First-principles data

* Y₃Sc₄N₇ (space group Immm, orthorhombic), neutral Y vacancy (site 2 of 2), pure-element reservoirs, 28-atom supercell: rSCAN (remark: doubtful: it includes the strain energy of another functional's geometry) defect formation energy 9.74 eV
* TiMo2Si2C5 (space group R3m), neutral Mo vacancy (site 2 of 2), 40-atom cell: r2SCAN mean outward shift of the defect site's first shell of neighbours 0.223 Å, largest shift of a host atom 0.401 Å
* Be₂Re, thin film exposing the (101̄0) face, about 11 Å thick, with hafnium in place of the outermost beryllium: MS-PBEl density of states within about 0.2 eV of the Fermi level 0.485 states/eV per atom
* ilmenite-type ZnSnO3 (space group R-3), (10-11) surface, 8.7 Å film: HISS (remark: doubtful: it includes the strain energy of another functional's geometry) surface energy 1.88 J/m2
* Ge₂STe (space group P2₁/m, monoclinic): HSE06 computed smallest direct gap 1.151 eV
* ZrPt₆Zn₅ (space group Cmmm, orthorhombic), (010)-oriented surface, 18.0 Å thick film: PBEsol surface energy 1.87 J/m2
* LaYRuCu, thin film exposing the (110) face, about 7 Å thick, with nickel in place of the outermost copper: PBEsol work function 3.28 eV
* MgSc₂Au₄Al (space group R3̄m, rhombohedral), In dopant on a Mg site, 1/4 substitution: PBEsol substitution energy 0.34 eV